bare Cu(100), N atom (bonded to 2 C and Si, and to Cu of the surface; one of 2 alike) of intact adsorbed SiMe2(NMe2)2, coverage 0.99 per nm² by RPBE ΔSCF on r²SCAN+rVV10 geometries (remark: not checked against measurements; the hole is probably overscreened in this small cell) -> core-level N 1s binding-energy shift (relative to N bonded to 2 C and Si in gaseous SiMe2(NMe2)2, after adding the adsorbate-free surface's work function) 0.43 eV
SiO2 on Si3N4, N atom (bonded to 3 Si at 1.70 to 1.92 Å; 2.7 Å from the defect's centre; 1.0 Å into the amorphous Si3N4 from the interface) at an O vacancy (charge -1; spin moment 1 μB; 0.4 Å into the amorphous SiO2 from the interface) in a stack by HSE06 ΔSCF (remark: atoms' shifts narrowly missed their lab check; one small model of the interface; the mean of any spin-split line; the carrier is trapped on other atoms nearby) -> core-level N 1s binding-energy shift (relative to the same atom without the defect) -1.55 eV
hydroxylated α-Al2O3(0001) substrate with 5.1 × 10¹⁴ terminal and 5.1 × 10¹⁴ bridging OH groups per cm², N atom (in C4H13N2Si; bonded to 2 C and Si; accepting an H bond from O) of the adsorbed product of the step O-H* + SiH(NMe2)3 → O-SiH(NMe2)2* + HNMe2, surface coverage 0.73 nm⁻² by r²SCAN ΔSCF on r²SCAN+rVV10 geometries (remark: not checked against measurements; the product may have lower forms) -> core-level N 1s binding-energy shift (relative to N bonded to 2 C and Si in gaseous SiH(NMe2)3) 0.22 eV, initial-state part of the N 1s shift (relative to N bonded to 2 C and Si in gaseous SiH(NMe2)3) 1.23 eV, final-state (screening) part of the N 1s shift (relative to N bonded to 2 C and Si in gaseous SiH(NMe2)3) -1.01 eV
GaN/Si3N4 heterostructure formed on the polar surfaces of GaN, N atom (bonded to 4 Ga at 1.92 to 1.97 Å; 3.2 Å from the defect's centre; 6.0 Å into the GaN from the interface at the N face (000-1) of GaN) at an N vacancy (charge +1; 6.0 Å into the GaN from the interface at the N face (000-1) of GaN) in a stack by r²SCAN ΔSCF on HSE06 geometries (remark: atoms' shifts narrowly missed their lab check; one small model of the interface) -> core-level N 1s binding-energy shift (relative to the same atom without the defect) 0.41 eV
wurtzite AlN (P63mc), Ga on Al's site next to Si on Al's site, charge +1, atom: N with 1 Si at 1.77 Å, 2 Al at 1.93 to 1.94 Å and 1 Ga at 2.00 Å, 1.8 Å from the defect by HSE06 ΔSCF on r²SCAN geometries (remark: such values missed their lab check) -> core-level N 1s binding-energy shift (relative to the perfect crystal) 1.24 eV
nitrided SiO2 on the (0001) and (000-1) faces of 4H-SiC, N atom (bonded to 3 Si at 1.72 to 1.73 Å; 4.5 Å from the defect's centre; 1.0 Å into the amorphous SiO2 from the interface at the Si face (0001) of 4H-SiC) at an O vacancy (charge 0; 3.9 Å into the amorphous SiO2 from the interface at the Si face (0001) of 4H-SiC) in a stack by r²SCAN ΔSCF on HSE06 geometries (remark: atoms' shifts narrowly missed their lab check; one small model of the interface) -> core-level N 1s binding-energy shift (relative to the same atom without the defect) -0.03 eV
amorphous Al2O3 between TaN(001) electrodes with 4.8 more O per nm², N atom (bonded to 5 Ta at 2.07 to 2.34 Å; 2.3 Å from the defect's centre; 4.0 Å into the electrode from the electrode's other outer plane) at interstitial O (3.3 Å into the electrode from the electrode's outer plane) in a stack by PBEsol ΔSCF on r²SCAN geometries (remark: atoms' shifts narrowly missed their lab check; one small model of the interface; the stack has a lower, rebuilt form; includes a wider rearrangement of the stack) -> core-level N 1s binding-energy shift (relative to the same atom without the defect) -1.02 eV, initial-state part of the N 1s shift (relative to the same atom without the defect) -1.03 eV, final-state (screening) part of the N 1s shift (relative to the same atom without the defect) 0.01 eV
monoclinic HfO2(-111) hydroxylated to 2.3 bridged and 2.3 terminal OH groups/nm², N atom (in C4H12NSi; bonded to 2 C and Si, and to Hf of the surface) of the adsorbed product of the step O-H* + SiH2(NEt2)2 → O-SiH2(NEt2)* + HNEt2, surface coverage 0.76 nm⁻² by r²SCAN ΔSCF on r²SCAN+rVV10 geometries (remark: not checked against measurements; the product may have lower forms) -> core-level N 1s binding-energy shift (relative to N bonded to 2 C and Si in gaseous SiH2(NEt2)2) 0.21 eV, initial-state part of the N 1s shift (relative to N bonded to 2 C and Si in gaseous SiH2(NEt2)2) 1.49 eV, final-state (screening) part of the N 1s shift (relative to N bonded to 2 C and Si in gaseous SiH2(NEt2)2) -1.28 eV
GaN/SiO2 heterostructure formed on the polar surfaces of GaN, N atom (bonded to 1 Si at 1.68 Å and 3 Ga at 1.98 to 2.04 Å; bonded to the added Si; 1.5 Å into the GaN from the interface at the Ga face (0001) of GaN) at a Ga dangling bond (backed by three N) with Si in place of the Ga (charge +2; 1.3 Å into the GaN from the interface at the Ga face (0001) of GaN) in a stack by r²SCAN ΔSCF on HSE06 geometries (remark: atoms' shifts narrowly missed their lab check; one small model of the interface) -> core-level N 1s binding-energy shift (relative to the same atom without the defect) 2.00 eV
bare Ge(100), with buckled dimers (p(2×2)), N atom (in C6H18N3Zr; bonded to 2 C and Zr, and to Ge of the surface) of the adsorbed product of the step Zr(NMe2)4 → Zr(NMe2)3* + NMe2*, coverage 0.78 per nm² by r²SCAN ΔSCF on r²SCAN+rVV10 geometries (remark: not checked against measurements; the product may have lower forms) -> core-level N 1s binding-energy shift (relative to N bonded to 2 C and Zr in gaseous Zr(NMe2)4) 1.12 eV, initial-state part of the N 1s shift (relative to N bonded to 2 C and Zr in gaseous Zr(NMe2)4) 2.93 eV, final-state (screening) part of the N 1s shift (relative to N bonded to 2 C and Zr in gaseous Zr(NMe2)4) -1.81 eV
clean amorphous InGaZnO4 surface, N atom (bonded to 2 C and Ta, and to Ga of the surface) of intact adsorbed Ta(NMe2)5, surface coverage 0.86 nm⁻² by PBEsol ΔSCF on r²SCAN+rVV10 geometries (remark: not checked against measurements; one small patch, and a learned potential made the glass; partly dissociated, with a bond stretched by over 18%; at best metastable, as a reacted form is lower; a bond of the surface opens) -> core-level N 1s binding-energy shift (relative to N bonded to 2 C and Ta in gaseous Ta(NMe2)5, a mean over 5 such atoms) 1.24 eV
Si3N4 film on the Si(001) substrate, N atom (bonded to 3 Si at 1.77 to 1.81 Å; 1.5 Å from the defect's centre; 1.9 Å into the Si from the interface) at a Si vacancy (charge 0; 2.5 Å into the Si from the interface) in a stack by PBEsol ΔSCF on HSE06 geometries (remark: atoms' shifts narrowly missed their lab check; one small model of the interface; atoms move off their sites; includes this model's interface dipole) -> core-level N 1s binding-energy shift (relative to the mean line inside the amorphous Si3N4 without the defect) -0.26 eV, initial-state part of the N 1s shift (relative to the mean line inside the amorphous Si3N4 without the defect) 0.70 eV, final-state (screening) part of the N 1s shift (relative to the mean line inside the amorphous Si3N4 without the defect) -0.96 eV
β-Si3N4(0001) slab terminated by 6.0 OH and 6.0 NH per square nanometer of surface, N atom (in C11H24N3Zr; bonded to H, 2 C and Zr) of reacted ZrCp(NMe2)3 (turned into C11H24N3Zr (with H from the slab, on O)), surface coverage 0.67 nm⁻² by HSE06 ΔSCF on r²SCAN+rVV10 geometries (remark: not checked against measurements; the surface is metastable, as it has a lower form; other products may be lower) -> core-level N 1s binding-energy shift (relative to N bonded to 2 C and Zr in gaseous ZrCp(NMe2)3, a mean over 3 such atoms) 2.38 eV
TiN(111) with a complete NH monolayer at the would-be N positions, N atom (bonded to 2 H, and to Ti of the surface) of intact adsorbed NH2, surface coverage 1.08 nm⁻² by PBEsol ΔSCF on r²SCAN+rVV10 geometries (remark: not checked against measurements; an idealized termination; at best metastable, as a reacted form is lower; a bond of the surface opens; the hole is probably overscreened in this small cell) -> core-level N 1s binding-energy shift (relative to N bonded to 3 H in gaseous NH3, after adding the adsorbate-free surface's work function) -4.22 eV
bare Rh(111), N atom (in NH2; bonded to 2 H, and to 2 Rh of the surface) of the adsorbed product of the step NH3 → NH2* + H* (NH3 dissociates at a bond to H), coverage 1.01 per nm² by PBEsol ΔSCF on r²SCAN+rVV10 geometries (remark: not checked against measurements; the product may have lower forms) -> core-level N 1s binding-energy shift (relative to N bonded to 3 H in gaseous NH3, after adding the adsorbate-free surface's work function) -2.03 eV
pristine (-111) facet of m-ZrO2, N atom (in C4H10N; bonded to 2 C, and to Zr of the surface) of reacted Ta(NtBu)(NEt2)3 (split into C12H29N3Ta (on O and Zr) and C4H10N (on Zr)), surface coverage 0.56 nm⁻² by r²SCAN ΔSCF on r²SCAN+rVV10 geometries (remark: not checked against measurements; other products may be lower) -> core-level N 1s binding-energy shift (relative to N bonded to 2 C and Ta in gaseous Ta(NtBu)(NEt2)3) -0.71 eV, initial-state part of the N 1s shift (relative to N bonded to 2 C and Ta in gaseous Ta(NtBu)(NEt2)3) 0.43 eV, final-state (screening) part of the N 1s shift (relative to N bonded to 2 C and Ta in gaseous Ta(NtBu)(NEt2)3) -1.14 eV
Si2N2O film on the Si(001) substrate, N atom (bonded to 3 Si at 1.76 to 1.78 Å; 2.4 Å from the defect's centre; 0.2 Å into the Si from the interface) at an O vacancy (charge 0; 0.5 Å into the amorphous Si2N2O from the interface) in a stack by r²SCAN ΔSCF on HSE06 geometries (remark: atoms' shifts narrowly missed their lab check; one small model of the interface) -> core-level N 1s binding-energy shift (relative to the same atom without the defect) 0.17 eV
clean MgO(100), N atom (bonded to 2 C and Zr, and to Mg of the surface; N-C 1.46 Å, N-Zr 2.17 Å, N-surface Mg 2.29 Å; one of 2 alike) of intact adsorbed Zr(NMe2)4, surface coverage 0.71 nm⁻² by r²SCAN ΔSCF on r²SCAN+rVV10 geometries (remark: not checked against measurements) -> core-level N 1s binding-energy shift (relative to N bonded to 2 C and Zr in gaseous Zr(NMe2)4) -0.51 eV, initial-state part of the N 1s shift (relative to N bonded to 2 C and Zr in gaseous Zr(NMe2)4) 0.19 eV, final-state (screening) part of the N 1s shift (relative to N bonded to 2 C and Zr in gaseous Zr(NMe2)4) -0.70 eV
wurtzite gallium mononitride (P63mc, hexagonal), F–Be defect pair (F_N–Be_Ga), charge -1, atom: N with 1 Be at 1.75 Å and 3 Ga at 1.91 to 1.95 Å, 1.8 Å from the defect by HSE06 ΔSCF on r²SCAN geometries (remark: such values missed their lab check) -> core-level N 1s binding-energy shift (relative to the perfect crystal) -0.82 eV
zinc-blende ZnSe, N–Cl defect pair (N_Se–Cl_Se), charge 0, atom: N with 4 Zn at 1.92 to 1.99 Å, part of the defect by PBEsol ΔSCF on r²SCAN geometries (remark: such values missed their lab check) -> core-level N 1s binding-energy shift (relative to N on Se's site at charge -1) 0.40 eV
clean InAs(110), N atom (in C6H18HfN3; bonded to 2 C and Hf; one of 3 alike) of the adsorbed product of the step Hf(NMe2)4 → Hf(NMe2)3* + NMe2*, surface coverage 0.64 nm⁻² by r²SCAN ΔSCF on r²SCAN+rVV10 geometries (remark: not checked against measurements; the product may have lower forms) -> core-level N 1s binding-energy shift (relative to N bonded to 2 C and Hf in gaseous Hf(NMe2)4) -0.12 eV, initial-state part of the N 1s shift (relative to N bonded to 2 C and Hf in gaseous Hf(NMe2)4) 1.27 eV, final-state (screening) part of the N 1s shift (relative to N bonded to 2 C and Hf in gaseous Hf(NMe2)4) -1.39 eV
surface-hydroxylated anatase TiO2(001) (4.7 OH_t/nm²), N atom (bonded to 2 H and C, and to Ti of the surface) of intact adsorbed BuNH2, surface coverage 0.78 nm⁻² by PBEsol ΔSCF on r²SCAN+rVV10 geometries (remark: not checked against measurements; the real surface's full reconstruction is left out; at best metastable, as a reacted form is lower) -> core-level N 1s binding-energy shift (relative to N bonded to 2 H and C in gaseous BuNH2) 0.49 eV
Al0.25Ga0.75N/SiO2 heterostructure formed on the polar surfaces of Al0.25Ga0.75N, N atom (bonded to 1 Al at 1.79 Å and 2 Ga at 1.84 to 1.85 Å; 0.0 Å from the defect's centre; 1.0 Å into the Al0.25Ga0.75N from the interface at the N face (000-1) of Al0.25Ga0.75N) at an N dangling bond (backed by two Ga and one Al) (charge -1; 1.0 Å into the Al0.25Ga0.75N from the interface at the N face (000-1) of Al0.25Ga0.75N) in a stack by r²SCAN ΔSCF on HSE06 geometries (remark: atoms' shifts narrowly missed their lab check; one small model of the interface) -> core-level N 1s binding-energy shift (relative to the mean line inside the Al0.25Ga0.75N without the defect) -1.90 eV
clean (010) face of orthorhombic NiSi (Pnma, shortest axis b), N atom (in C2H6N; bonded to 2 C, and to Si and Ni of the surface) of reacted Ta(NMe2)5 (split into C8H24N4Ta (on Ni and Si) and C2H6N (on Ni and Si)), surface coverage 0.44 nm⁻² by r²SCAN ΔSCF on r²SCAN+rVV10 geometries (remark: not checked against measurements; the thin slab distorts; the surface is metastable, as it has a lower form; other products may be lower) -> core-level N 1s binding-energy shift (relative to N bonded to 2 C and Ta in gaseous Ta(NMe2)5, a mean over 5 such atoms, after adding the adsorbate-free surface's work function) 0.74 eV, initial-state part of the N 1s shift (relative to N bonded to 2 C and Ta in gaseous Ta(NMe2)5, a mean over 5 such atoms, after adding the adsorbate-free surface's work function) 2.77 eV, final-state (screening) part of the N 1s shift (relative to N bonded to 2 C and Ta in gaseous Ta(NMe2)5, a mean over 5 such atoms, after adding the adsorbate-free surface's work function) -2.03 eV
Al0.25Ga0.75N/Si3N4 heterostructure formed on the polar surfaces of Al0.25Ga0.75N, N atom (bonded to 4 Si at 1.75 to 1.93 Å; 2.1 Å from the defect's centre; 4.2 Å into the amorphous Si3N4 from the interface at the N face (000-1) of Al0.25Ga0.75N) at an N vacancy (charge +1; 4.0 Å into the amorphous Si3N4 from the interface at the N face (000-1) of Al0.25Ga0.75N) in a stack by PBEsol ΔSCF on HSE06 geometries (remark: atoms' shifts narrowly missed their lab check; one small model of the interface; includes this model's interface dipole) -> core-level N 1s binding-energy shift (relative to the mean line inside the Al0.25Ga0.75N without the defect) 1.60 eV, initial-state part of the N 1s shift (relative to the mean line inside the Al0.25Ga0.75N without the defect) 1.10 eV, final-state (screening) part of the N 1s shift (relative to the mean line inside the Al0.25Ga0.75N without the defect) 0.50 eV
Mo(110) (clean surface), N atom (bonded to 2 C and Ta, and to Mo of the surface; one of 3 alike) of intact adsorbed Ta(NMe2)5, surface coverage 0.89 nm⁻² by PBEsol ΔSCF on r²SCAN+rVV10 geometries (remark: not checked against measurements; partly dissociated, with a bond stretched by over 18%; at best metastable, as a reacted form is lower) -> core-level N 1s binding-energy shift (relative to N bonded to 2 C and Ta in gaseous Ta(NMe2)5, a mean over 5 such atoms, after adding the adsorbate-free surface's work function) 0.39 eV
zinc-blende ZnS(110) at 1 ML H2S (one per top Zn), a third of it split into SH and H, N atom (in C5H16NSi, which has no bond to the surface; bonded to H, 2 C and Si; donating an H bond to S) of reacted SiMe3(NMe2) (turned into C5H16NSi (with H from the slab, with no bond to the surface)), surface coverage 0.82 nm⁻² by PBEsol ΔSCF on r²SCAN+rVV10 geometries (remark: not checked against measurements; the surface is metastable, as it has a lower form; other products may be lower) -> core-level N 1s binding-energy shift (relative to N bonded to 2 C and Si in gaseous SiMe3(NMe2)) 2.43 eV
SiO2(101) (α-cristobalite, single SiOH: 4.9 nm⁻²), N atom (in C7H11HfN; bonded to 2 C and Hf; accepting an H bond from O) of the adsorbed product of the step O-Hf(C5H5)(NMe2)2* + H → O-Hf(C5H5)(NMe2)* + HNMe2 (earlier: HfCp(NMe2)3 binds at O-H and loses NMe2 as HNMe2), surface coverage 0.61 nm⁻² by r²SCAN ΔSCF on r²SCAN+rVV10 geometries (remark: not checked against measurements; the product may have lower forms) -> core-level N 1s binding-energy shift (relative to N bonded to 2 C and Hf in gaseous HfCp(NMe2)3, a mean over 3 such atoms) 0.07 eV, initial-state part of the N 1s shift (relative to N bonded to 2 C and Hf in gaseous HfCp(NMe2)3, a mean over 3 such atoms) 0.60 eV, final-state (screening) part of the N 1s shift (relative to N bonded to 2 C and Hf in gaseous HfCp(NMe2)3, a mean over 3 such atoms) -0.53 eV
h-BN (P63/mmc), Si on B's site next to a vacancy of B, at the measured lattice, charge -2, atom: N with 2 B at 1.42 to 1.59 Å and 1 Si at 1.64 Å, part of the defect by HSE06 ΔSCF on r²SCAN geometries (remark: such values missed their lab check) -> core-level N 1s binding-energy shift (relative to the perfect crystal) -2.75 eV